gas-phase protolysis SiH(N(CH3)2)3 + HCl → SiCl(N(CH3)2)3 + H2
functional: PW6B95-D3(BJ)//ωB97X-D3(BJ)
remark: the same calculation in ωB97M-V missed its lab check on activation energies
activation enthalpy at 298 K relative to the separated reactants on the singlet surface: 100.3 kJ mol⁻¹

In-Ga-Zn oxide (amorphous, 3:1:1 metal atomic ratio), O atom (bonded to 4 In; 3.41 Å from the defect) at an O vacancy holding one H (charge -1; as H on metal; the missing O was bonded to 4 In; nearest metals In at 2.1 Å, In at 2.1 Å, In at 2.5 Å, In at 2.6 Å and In at 2.8 Å)
functional: LAK on r²SCAN geometries
remark: such values missed their lab check; a learned potential made the glass; it may ionize in a larger cell; metals trap two of the electrons, and in HSE06 such forms are almost never as stable as charge +1
¹⁷O quadrupole coupling C_Q (eQV_zz/h): -2.24 MHz

a shorted capacitor of wurtzite Al0.67Sc0.33N (0001) between Si-ended CoSi2(111) electrodes, 8 cation planes thick, ordered alloy with zigzag chains of the rarer cation, fluorite-type CoSi2 strained to fit the film, abrupt single-domain model, polarized from bottom to top, with one N vacancy in the outermost layer at the bottom interface, one per 83 Å², neutral cell
functional: PBEsol on r²SCAN+rVV10 geometries
remark: not checked against measurements; an electrode reconstructed
uncorrected E_vac relative to N2 at 0 K: 2.55 eV

dititanium nitride (#136), vacancy-mediated rhenium diffusion, substitutional on the Ti site, paired with a Ti vacancy, chemical potentials limited by the elemental phases or spontaneous vacancy formation, competing compounds neglected
functional: optB86b-vdW on r²SCAN geometries
remark: the same calculation in r2SCAN missed its lab check; diffusion in real samples may be far faster
activation energy of diffusion with equilibrium vacancies, Ti-rich: 7.09 eV
activation energy of diffusion with equilibrium vacancies, N-rich: 4.91 eV

Al(CH3)F2(a) → Al(CH3)F(a) + F(a) on RuAl(110)-Al/Ru
functional: RPBE//rev-vdW-DF2
remark: this method puts whole depositions too far uphill
reaction energy relative to isolated adsorbed species, without coadsorbate interactions: 0.59 eV

titanium mononitride (#225), antimony substituting for titanium
functional: r2SCAN meta-GGA
net Bader charge of antimony: 2.35 e
local magnetic moment on Sb: 0 μ_B
d_min(Sb-N): 2.12 Å

In-Ga-Zn oxide (amorphous, 1:3:6 metal atomic ratio), Ga atom (bonded to 4 O at 1.80 to 1.88 Å), melt-quench model no. 7, without defects
functional: r2SCAN meta-GGA
remark: such values missed their lab check; a learned potential made the glass
⁷¹Ga quadrupole coupling constant (C_Q): -14.5 MHz
EFG tensor asymmetry: 0.08

interstitial O atom in the vicinity of the a-Al2O3/a-InGaZnO4 interface, 1.5 Å into the amorphous InGaZnO4 from interface 2, bonded to 1 Al + 1 O at charge 0, bonded to 1 Al + 2 In at charge -2, Fermi level at the VBM of amorphous InGaZnO4, against O2 molecules
functional: HSE06 hybrid DFT
remark: one site in one model; includes a wider rearrangement of the stack; not converged with the cell's size; not checked against measurements
defect formation energy E_f for q = -2: 4.15 eV

alpha-Al2O3 (R-3c), interstitial Pt, in the lowest form on its migration path
functional: HSE06 hybrid DFT
remark: a rival form or path lies close; not checked against measurements
relaxation volume in charge state +2 with the Fermi level at the valence band maximum: 22.7 Å^3
Ω_rel for q = +2 with EF at the conduction-band minimum: 39.1 Å^3

bare (10-10) face of GaN, C atom (bonded to 3 H and C) of intact adsorbed Pt(MeCp)Me3, adsorbed at a surface density of 1.01 × 10¹⁴ per cm²
functional: PBEsol ΔSCF on r²SCAN+rVV10 geometries
remark: its lab check passed, but had no case like this; partly dissociated, with a bond stretched by over 18%; at best metastable, as a reacted form is lower
C 1s BE (vs. E_vac of the adsorbate-free surface, one-point calibration to experiment): 290.04 eV

IGZO (#160), beryllium substituting for gallium, ordered model, q = -1, n_def = 1×10²⁰ cm⁻³, without phonon-carrier scattering
functional: r²SCAN + T-matrix and Boltzmann transport
remark: this method missed its lab check on dopants that give free carriers; the real, disordered material conducts heat much less well
average phonon-defect scattering rate at 1.5 THz due to the mass difference only: 0.36 ns⁻¹
average phonon-defect scattering rate at 4 THz due to the mass difference only: 3.7 ns⁻¹

hexagonal boron nitride, complex formed by carbon substituting for boron and a nitrogen-on-boron antisite, q = 0, S = 1/2, approximately C1 symmetry, experimental lattice
functional: HSE06 hybrid DFT
total boron spin population: 0.13 electrons
total carbon spin population: 0.03 electrons
total nitrogen spin population: 0.83 electrons

the reaction Rh(C2H4)2(Cp)* → Rh(cyclo[CCHCHCHCH])(C2H4)2* + H* on Rh(211) precovered with 1.7 (Cp) per nm², 1.78 nm² cell
functional: harmonic transition-state theory on rev-vdW-DF2
remark: this method missed its lab check on clean surfaces' barriers; the layer rearranges into a higher form than its reference, and a lower one may exist; the search may have missed a lower arrangement of the layer; may be too fast, as any rise to the separated fragments isn't counted
log10 of the probability of reaction per impinging gas molecule at 300 °C, provided the layer does not block it: 0.0

amorphous Ga-Zn mixed oxide with a molar Ga-to-Zn ratio of 2:1, H atom (neighbours Ga at 1.66 Å (which has 3 O), Ga at 1.79 Å (3 O); nearest O at 2.52 and 2.67 Å) at an O vacancy holding one H (charge 0; as H on metal; the missing O was bonded to 3 Ga; nearest metals Ga at 1.7 Å, Ga at 2.0 Å, Ga at 2.0 Å, Zn at 3.5 Å and Ga at 3.5 Å)
functional: r2SCAN meta-GGA
remark: a learned potential made the glass; this form is never the stable one in HSE06
local s spin magnetization inside the PAW sphere: 0.034 electrons

diamond cubic Si (Fd-3m), Al on Si's site next to Te on Si's site, net spin 0 μB at charge +1 and 1 μB at charge 0
functional: DD-r²SCAN
remark: depends on the cell's size; such values missed their lab check
PL band width W(0 K) for electron capture by the +1 state: 0.05 eV
free-to-bound emission linewidth at 0 K (hole capture in charge state 0): 0.07 eV

In-Ga-Zn oxide (amorphous, 3:2:1 metal atomic ratio), In atom (bonded to 6 O; 2.82 Å from the defect) at interstitial H (charge -1; as H on metal; nearest metals In at 1.9 Å, In at 2.2 Å, In at 2.7 Å, In at 2.8 Å and Ga at 2.9 Å)
functional: r2SCAN meta-GGA
remark: not checked against measurements; a learned potential made the glass; usually not the lowest form at this charge; without the cell's charged background, about 0.2 eV higher per unit of positive charge; with the core hole its sign may differ
initial-state contribution to the In 1s binding energy shift from the average over In atoms in the defect-free film: -0.23 eV
initial-state In 1s core-level binding energy shift relative to the same atom in the defect-free structure: 0.00 eV